Simulation summary

Compound, Symmetry, measured, Theory, Result
MgCd2ZnTe4, P-42m, -, PET-OMAD-S (machine-learned potential), Voigt–Reuss–Hill shear modulus 15.10 GPa; Hill-averaged Young's modulus 40.35 GPa; second-order elastic constant C11 54.08 GPa; second-order elastic constant C12 35.11 GPa; second-order elastic constant C13 34.65 GPa; second-order elastic constant C33 52.81 GPa
SiSe₂, "P2₁/c, monoclinic", "SiSe2 (phase not stated): formation enthalpy = -177.6 kJ/mol (single crystal, 298.15 K, fluorine combustion calorimetry)", SCAN+rVV10, ΔE_f -0.48 eV atom⁻¹